Simulation summary

PBEsol gives NaCl-type tin selenide (biaxially strained by +2% in the (001) plane, cell otherwise fixed) a mean distance to the nearest neighbour of 2.971 Å, a shortest distance from Sn to its first shell of neighbours of 2.971 Å and a longest distance from Sn to its first shell of neighbours of 3.030 Å.

PBE predicts that Ga₃AlP₃As in #8 (biaxially strained by +2.4% in the (001) plane, cell otherwise fixed) has a mean distance to the nearest neighbour of 2.431 Å, a shortest distance from Al to its first shell of neighbours of 2.413 Å and a longest distance from Al to its first shell of neighbours of 2.498 Å.

PBE gives MgHfO₃ (magnesium hafnate) in #140 (in the unit cell of MgTiO₃) a mean distance to the nearest neighbour of 2.000 Å and a mean distance from the Hf site to its 6 nearest neighbours of 1.969 Å.

PBEsol predicts that In₃Ga₂AlN₆ in #156 (+1% [0001] uniaxial strain, lateral dimensions fixed) has a mean distance to the nearest neighbour of 2.012 Å, a shortest distance from N to its first shell of neighbours of 1.893 Å and a longest distance from N to its first shell of neighbours of 2.183 Å.

PBEsol gives ScAlGa₂N₄ in #6 (+1.8% shear, axes [001] and [100]) a mean distance to the nearest neighbour of 1.929 Å, a shortest distance from Sc to its first shell of neighbours of 2.021 Å and a longest distance from Sc to its first shell of neighbours of 2.117 Å.

r2SCAN predicts that ZrSiC₂ in #156 (biaxially strained by +1.6% in the (0001) plane, cell otherwise fixed) has a mean distance to the nearest neighbour of 2.000 Å, a shortest distance from C to its first shell of neighbours of 1.887 Å and a longest distance from C to its first shell of neighbours of 2.223 Å.

r2SCAN gives W₃Ru in #10 (+2.4% shear, axes [010] and [100]) a mean distance to the nearest neighbour of 2.683 Å, a shortest distance from Ru to its first shell of neighbours of 2.705 Å and a longest distance from Ru to its first shell of neighbours of 2.746 Å.

rev-vdW-DF2 gives WNbSe₂Te₂ in #156 (biaxially strained by +1.6% in the (0001) plane, cell otherwise fixed) a mean distance to the nearest neighbour of 2.673 Å, a shortest distance from Se to its first shell of neighbours of 2.584 Å and a longest distance from Se to its first shell of neighbours of 2.632 Å.

r2SCAN gives a 2D slab of ZrBr₂ (zirconium dibromide) (in the unit cell of ZrI₂) a mean distance to the nearest neighbour of 2.782 Å, a height between the outermost atoms of 3.936 Å and a mean distance from the Br site to its 3 nearest neighbours of 2.857 Å.

PBEsol predicts that K5AgSe3 in P-62m (+1.5% biaxial strain in the (0001) plane, other dimensions held) has a mean distance to the nearest neighbour of 2.975 Å, a shortest distance from Ag to its first shell of neighbours of 2.602 Å and a longest distance from Ag to its first shell of neighbours of 2.602 Å.

rVV10 gives Pb₂SeCTe₅ in #156 (in the unit cell of Ge₂SeCTe₅) a mean distance to the nearest neighbour of 2.867 Å and a mean distance from the Pb site to its first shell of neighbours of 3.124 Å.

PBE gives GeSiN2O in Cm (+3% uniaxial strain along [010], other dimensions held) a mean distance to the nearest neighbour of 1.734 Å, a shortest distance from O to its first shell of neighbours of 1.666 Å and a longest distance from O to its first shell of neighbours of 1.787 Å.

PBEsol predicts that BaAuInAs₂ in #156 (+3% [0001] uniaxial strain, lateral dimensions fixed) has a mean distance to the nearest neighbour of 2.786 Å, a shortest distance from As to its first shell of neighbours of 2.571 Å and a longest distance from As to its first shell of neighbours of 2.774 Å.

r2SCAN predicts that NaBr (sodium bromide) in #63 (remark: doubtful) has a mean distance to the nearest neighbour of 2.916 Å and a mean distance from the Na site to its 7 nearest neighbours of 3.240 Å.

r2SCAN gives Ba₂SrTi₃O₉ in #65 (biaxially strained by +2% in the (001) plane, cell otherwise fixed) a mean distance to the nearest neighbour of 2.167 Å, a shortest distance from Ba to its first shell of neighbours of 2.832 Å and a longest distance from Ba to its first shell of neighbours of 2.908 Å.

PBEsol predicts that PbZrO₃ (lead zirconate) in #99 has a mean distance to the nearest neighbour of 2.134 Å, a lattice constant a of 4.117 Å and a mean distance from the Zr site to its 5 nearest neighbours of 2.063 Å.

PBEsol gives Cu₂Se (copper(I) selenide) in #166 (in the unit cell of Cu₂S) a mean distance to the nearest neighbour of 2.300 Å and a mean distance from the Se site to its 4 nearest neighbours of 2.315 Å.

PBEsol gives HgCdSeTe in #160 (in the unit cell of HgZnSeTe) a mean distance to the nearest neighbour of 2.791 Å and a mean distance from the Cd site to its 6 nearest neighbours of 2.813 Å.

PBE gives MnFePd in #107 (+2.4% shear, axes [001] and [100]) a mean distance to the nearest neighbour of 2.560 Å, a shortest distance from Pd to its first shell of neighbours of 2.647 Å and a longest distance from Pd to its first shell of neighbours of 2.734 Å.

PBEsol gives Na₂TaNbO₆ in #123 (biaxially strained by -4.5% in the (001) plane, cell otherwise fixed) a mean distance to the nearest neighbour of 2.056 Å, a shortest distance from Na to its first shell of neighbours of 2.663 Å and a longest distance from Na to its first shell of neighbours of 2.741 Å.

PBE predicts that Pb₂ZrTiO₆ (PZT 50/50) in #99 (biaxially strained by -3.6% in the (100) plane, cell otherwise fixed) has a mean distance to the nearest neighbour of 2.056 Å, a shortest distance from Pb to its first shell of neighbours of 2.489 Å and a longest distance from Pb to its first shell of neighbours of 2.550 Å.

r2SCAN predicts that a 2D slab of Sc₄Se₃Te₃ has a mean distance to the nearest neighbour of 2.768 Å, a height between the outermost atoms of 6.703 Å, a lattice constant a of 3.992 Å, a lattice constant b of 6.903 Å and a mean distance from the Sc site to its 6 nearest neighbours of 2.827 Å.

PBEsol predicts that a 2D slab of Sb₂SeTe₂ (ε_biax = +3% in plane) has a mean distance to the nearest neighbour of 2.962 Å, a height between the outermost atoms of 7.005 Å, a shortest distance from Sb to its first shell of neighbours of 2.832 Å and a longest distance from Sb to its first shell of neighbours of 3.157 Å.

PBE predicts that Rb2MnSe2 in Ibam (+5.4% shear strain between [010] and [100]) has a mean distance to the nearest neighbour of 2.949 Å, a shortest distance from Rb to its first shell of neighbours of 3.485 Å and a longest distance from Rb to its first shell of neighbours of 4.158 Å.